{"compound": "tetragonal barium iridium copper oxide (Ba₂IrCuO₆)", "space_group": "I4/m, no. 87", "system": "K_{Ba}, sublattice concentration 1/6", "method": "hybrid DFT (HSE06)", "remark": "not the ground state", "total magnetic moment per cell [μ_B]": 11, "max. atomic spin moment ms [μ_B]": 1.362}
{"compound": "hexagonal W₂VCN₂", "space_group": "P6̄m2, no. 187", "method": "MACE-MPA-0 (machine-learned potential)", "minimum optical phonon frequency ω_min at the Γ point (imaginary modes negative) [cm^-1]": 96.43}
{"compound": "orthorhombic Sc-Ti compound ScTi₃", "space_group": "Pmmn, no. 59", "system": "(001) facet, 10.4 Å thick", "method": "hybrid DFT (HSE06)", "remark": "doubtful: it includes the strain energy of another functional's geometry", "E_surf [J/m^2]": 1.77}
{"compound": "delta-SnAu", "space_group": "P6₃/mmc, no. 194", "method": "WC", "density of states N(E) averaged over approximately EF ± 0.4 eV [states/eV per atom]": 0.342}